DFT results

Q: What does r²SCAN+rVV10 give for boron nitride (BN) (Fmm2)?
A: The lattice constant a is 2.502 Å, the lattice constant c is 4.327 Å, the density is 2.312 g/cm³, the mean distance to the nearest neighbour is 1.443 Å, the shortest distance from B to its first shell of neighbours is 1.443 Å and the longest distance from B to its first shell of neighbours is 1.444 Å.
When BN (hexagonal B12) is measured, the density is 2.25 g/cm³ (X-ray density).

Q: What does PBEsol+DMFT give for Ni<sub>5</sub>Ag (P4/mmm)?
A: The largest lasting moment of a d shell in the paramagnet is 0.381 μB, the largest instantaneous moment of a d shell is 1.042 μB and the mass enhancement of the quasiparticles is 2.464.